Computed values

| Compound | Symmetry | Case | Method | Remark | Result |
|---|---|---|---|---|---|
| orthorhombic ordered Zn₀.₂Cd₀.₈S₀.₂Se₀.₈ | Imm2, no. 44 | +3% shear strain between [100] and [010] | DD-RSH-CAM | - | computed bandgap energy 1.73 eV |
| tetragonal cadmium lead zinc selenide (Cd₂PbZnSe₄) | I4̄2m, no. 121 | - | PET-OMAD-S+D3(BJ) (machine-learned potential) | - | C44 8.54 GPa; maximum zone-centre phonon frequency ω_max of the modelled cell 216.1 1/cm; Poisson's ratio from the Hill-averaged bulk and shear moduli 0.452; longitudinal wave velocity of the polycrystalline aggregate 3.002 km s⁻¹; shear sound speed (polycrystalline) 0.885 km s⁻¹; θD from the mean sound velocity 99.15 K |
| tetragonal NbAs (niobium arsenide) | I4₁md, no. 109 | -2% biaxial strain in the (110) plane | vdW-DF3-opt2 | - | ΔE vs. the undeformed cell 18.35 meV atom⁻¹; direction-averaged in-plane stress σip (positive for tension) -8.512 GPa |
| tetragonal silver nickel vanadium sulfide (AgNi₂VS₄) | P4̄2m, no. 111 | -1.2% uniaxial strain along [110] | r2SCAN | without LO-TO splitting | highest phonon wavenumber at q = 0 (without LO–TO splitting) 443 1/cm |